crystal & symmetry & system & method & remark & result \\
\hline
KAg2PSe4 & I222 & - & rSCAN & doubtful: it includes the strain energy of another functional's geometry & ΔEf -0.46 eV atom⁻¹ \\
IrAlCl6 & C2/m & - & r2SCAN+rVV10 & - & mean Ir-site bond distance (CN = 6) 2.353 angstrom \\
AlGaInIr₂PdTa₃ & Pm & -0.75% uniaxial strain along [001] & DFT (r2SCAN) & - & N(E) within ~0.2 eV of EF 0.436 states/eV per atom; E(ε) − E(0) 0.686 meV per atom; uniaxial stress σ (positive in tension) -1.698 GPa \\
NbTaTl₂Zn₄ & P4/mmm & -1% biaxial strain in the (110) plane & DFT (r2SCAN) & - & (110) out-of-plane strain 0.745 % \\
NaBi2 & Fd-3m & - & DFT-PBEsol & - & volume per atom 33.0 A^3/atom \\
In3BP4 & Imm2 & - & hybrid DFT (HSE06) & doubtful & theoretical direct gap Eg,dir 0.581 eV \\
Ba₂FePtZn₆ & Fm3̄m & at 4 GPa & DFT (r2SCAN) & - & volume per atom 21.1 A^3/atom \\
ordered Mo₀.₅W₀.₅B₂ & R3̄m & R-3m order with 14% unlike pairs & GAM & - & N(E) within ~0.4 eV of EF 0.271 states/eV per atom \\